Computed values

| crystal | space group | method | onset of direct absorption at 1 per μm [eV] | calculated onset above band gap [eV] | onset of direct absorption at 10 per μm [eV] | direct absorption at 589 nm [per μm] | efficiency of an ideal solar cell 0.5 μm thick by direct absorption [%] |
|---|---|---|---|---|---|---|---|
| C2H6Cd | P21/c | r2SCAN+rVV10 shifted to the HSE06 gap | 4.90 | 0.13 | 5.07 | 0.00 | 0.0 |